{"compound": "CsCl-type SrSe", "space_group": "Pm-3m", "method": "GLLB-SC", "electron band mass [m_0]": 0.42}
{"compound": "6H-ZnS", "method": "r²SCAN", "electron band mass [m_0]": 0.20, "observed": "ZnS (hexagonal (C6v)): electron mass = 0.28 m_e (single crystal)"}
{"compound": "O2 S1 Se1 Te2", "space_group": "#6", "method": "rev-vdW-DF2", "remark": "doubtful: it relaxed to a cell whose proportions differ from the given one's by over 8%", "electron band mass [m_0]": 0.24}
{"compound": "C10H16N2Se2", "space_group": "#2", "system": "at 1 GPa", "method": "r2SCAN+D4", "electron band mass [m_0]": 2.38}
{"compound": "K2BaMnV2O8", "space_group": "P-3m1", "system": "-1% biaxial strain in the (11-20) plane", "method": "EV93", "electron band mass [m_0]": 1.86}
{"compound": "Ca2SbPO6", "space_group": "Cmcm", "method": "PBEsol", "electron band mass [m_0]": 0.88}
{"compound": "Ba1 O2 Zn1", "space_group": "#152", "system": "-2.4% (10-10) biaxial strain, out-of-plane dimension fixed", "method": "optB88-vdW", "electron band mass [m_0]": 0.38}
{"compound": "Sc3Ga2Al3P8", "space_group": "Cmm2", "system": "-0.8% biaxial strain in the (001) plane", "method": "r²SCAN", "electron band mass [m_0]": 0.37}